Computed values

1. K2CuO2(110) surface [I4/mmm], 10.9 Å thick film: PBEsol+U work function Φ 3.7 eV
2. RhPt8Al2 [C2/m], (001) surface, 17.7 Å film: DFT (PBEsol) work function Φ 4.9 eV
3. Y2Sb, thin film exposing the (001) face, thickness ≈ 8 Å, Lu substituted for the outermost Y: DFT (PBEsol) work function Φ 2.9 eV
4. TiPtAuCu [I-4m2], (100) surface, 9.7 Å film: MGGAC work function Φ 5.0 eV
5. heazlewoodite-type Ni3Se2(0001) surface, 19.0 Å thick film: r2SCAN meta-GGA work function Φ 5.3 eV
6. RhCo2Pt, (100) film, about 7 Å thick, with Al for the outermost Co: HSE06 hybrid DFT (remark: doubtful) work function Φ 4.7 eV
7. V3Al(110) surface [P4/mmm], 8.6 Å thick film: HSE06 hybrid DFT work function Φ 4.8 eV
8. NbP2(110) surface [C2/m], 9.0 Å thick film: vdW-DF3-opt2 work function Φ 5.2 eV
9. PtNi2Si4(11-20) surface [R-3m], 9.2 Å thick film: SCAN+rVV10 work function Φ 5.0 eV
10. Hf5RhSb2(100) surface [I4/mcm], 10.9 Å thick film: r²SCAN+D3(BJ) work function Φ 4.2 eV
11. IrPtSn4(101) surface [P4/mmm], 7.4 Å thick film: r2SCAN meta-GGA work function Φ 4.3 eV
12. ScPd5Ag2(100) surface [I4/mmm], 9.9 Å thick film: DFT (PBEsol) work function Φ 4.7 eV
13. Nb2RuCo3(10-10) surface [P6_3/mmc], 4.1 Å thick film: DFT (PBEsol) work function Φ 4.2 eV
14. V3Cr(110) surface [P4/mmm], 6.2 Å thick film: DFT (PBEsol) work function Φ 4.9 eV
15. MnFeSi2 [P21], (100) surface, 8.9 Å film: DFT (PBEsol) work function Φ 4.3 eV
16. Ti2NbMo3(010) surface [Amm2], 4.4 Å thick film: r2SCAN meta-GGA work function Φ 4.3 eV
17. CoCu6 [R-3m], (10-11) surface, 10.8 Å film: BEEF-vdW work function Φ 4.7 eV
18. ZrCu2Ga(10-10) surface [P6_3/mmc], 10.8 Å thick film: r2SCAN meta-GGA work function Φ 3.6 eV
19. WRu4Al3(100) surface [I4/mmm], 10.6 Å thick film: DFT (PBEsol) work function Φ 5.0 eV
20. CaNiSi2(11-20) surface [P6_3/mmc], 3.8 Å thick film: rMS-RPBEl work function Φ 3.7 eV
21. CaLa4Au5(101) surface [P4/mmm], 10.8 Å thick film: mTASK work function Φ 2.5 eV
22. Hf2NiGe2(010) surface [C2/m], 5.9 Å thick film: r2SCAN meta-GGA work function Φ 4.4 eV
23. HfZr2CN2(110) surface [I4/mmm], 9.1 Å thick film: HSE06 hybrid DFT work function Φ 2.3 eV
24. FeCo2Pt(100) surface [I-4m2], 5.4 Å thick film: r2SCAN meta-GGA work function Φ 4.6 eV
25. Nb2W3Mo4(0001) surface [P-3m1], 16.6 Å thick film: mBEEF work function Φ 4.1 eV
26. ZrGe3(001) surface [Cmcm], 7.6 Å thick film: HISS work function Φ 4.4 eV
27. CaZn3Ge2(100) surface [C2/m], 14.4 Å thick film: r²SCAN+rVV10 work function Φ 4.3 eV
28. CaPd2Au4(101) surface [I4/mmm], 4.2 Å thick film: DFT (PBEsol) work function Φ 5.1 eV
29. MoFeRhNi(100) surface [I-4m2], 3.6 Å thick film: r2SCAN meta-GGA (remark: doubtful) work function Φ 4.7 eV
30. SrNiSi2, thin film exposing the (11-20) face, about 10 Å thick, orientation given in the ordered crystal's axes, with platinum in place of the outermost nickel: HSE06 hybrid DFT work function Φ 3.5 eV
31. Ca5Pd2(001) surface [C2/c], 11.3 Å thick film: DFT (PBEsol) work function Φ 3.0 eV
32. HfFe4Ge6 [I-42m], (001) surface, 8.6 Å film: DFT (PBEsol) work function Φ 5.0 eV